1. ScGa2AlO6 (R3): PBE ΔE_mix vs. R3 Ga3AlO6 and R3 Sc3AlO6 12.85 meV atom⁻¹